Simulation summary

We ran r²SCAN on monoclinic Ba4AuSn (C2/c, #15) and found that its spin polarisation of current is 1 %.
When BaSr2Zn2 (C2/m) is calculated with r²SCAN, the spin polarisation of current is -7 %.
We ran r2SCAN+U on tetragonal CoRhTaO6 (P42nm, #102) and found that its spin polarisation of current is -100 %.
We ran r2SCAN+U on monoclinic InW2O2F6 (Cm, #8) and found that its spin polarisation of current is 100 %.
When rhombohedral BaLa2Ru (R3m, #160) is calculated with r²SCAN, the spin polarisation of current is 52 %.
When rhombohedral Ba10Ag4Au (R-3m, #166) is calculated with r²SCAN, the spin polarisation of current is -1 %.
We ran r²SCAN on CeEu2Si4 (Immm) and found that its spin polarisation of current is 35 %.